We ran r2SCAN+rVV10 on r2SCAN geometries on an isolated Sc atom dissolved in sp²-bonded a-BN (charge +3, Fermi level at mid-gap, mean over cells' lowest sites) (remark: not checked against measurements; the glass is a bond-switching model; the glass settled further in some cells) and found that its dissolution energy relative to bulk Sc is -0.19 eV and its solution energy relative to a free scandium atom is -4.38 eV.
When a Nb atom occupying an Al lattice site in cubic AuAl₂ [Fm-3m] is calculated with RPBE on r2SCAN geometries (remark: not checked against measurements), the solution energy of Nb relative to bulk Nb and bulk Al is 1.72 eV.